First-principles data

As3Se2 (space group R-3m)
functional: PET-OMat-S (machine-learned potential)
formation energy: 0.0 eV per atom

Hg5Se3Te2 (space group C2/m)
functional: PBEsol
formation energy: -0.1 eV per atom

WRu2Ag (space group Ama2)
functional: MACE-MPA-0 (machine-learned potential)
formation energy: 0.3 eV per atom

CaBa4S5 (space group #139)
functional: PET-OMat-S+D3(BJ) (machine-learned potential)
formation energy: -2.2 eV per atom

ZnRb2O2 (space group #139)
functional: r2SCAN
formation energy: -1.4 eV per atom

Sn2Ge2PAs3 (space group #5)
functional: r2SCAN
formation energy: 0.2 eV per atom

magnesium hafnate (space group #161)
functional: SevenNet-l3i5 (machine-learned potential)
formation energy: -3.2 eV per atom

Zn4Y3LaCa4 (space group #8)
functional: optB88-vdW
remark: doubtful: it includes the strain energy of another functional's geometry
formation energy: -0.2 eV per atom

PtCaBaO3 (space group #12)
functional: vdW-DF2
formation energy: -2.4 eV per atom

ZrPdSi (space group Pnma)
functional: LAK
remark: doubtful: it includes the strain energy of another functional's geometry
formation energy: -0.9 eV per atom

HgAg2GeS4 (space group #82)
functional: PBEsol
formation energy: -0.2 eV per atom

RhMg2Sr (space group #160)
functional: r2SCAN
formation energy: -0.2 eV per atom

Al2CuZnPd4 (space group #65)
functional: PBEsol
formation energy: -0.7 eV per atom

Ti2S (space group #164)
functional: RPA@r²SCAN
formation energy: -1.0 eV per atom

Ga5BN6 (space group #156)
functional: HSE06
remark: doubtful: it includes the strain energy of another functional's geometry
formation energy: -0.5 eV per atom

La3AsO6 (space group #148)
functional: PBEsol+D3
remark: doubtful: it includes the strain energy of another functional's geometry
formation energy: -2.9 eV per atom